Calculated properties

Within OFR2, orthorhombic Mo2AsP (space group Pmm2) (4:4 superlattice) (remark: doubtful: it includes the strain energy of another functional's geometry) is found to have an E_f of -0.46 eV per atom.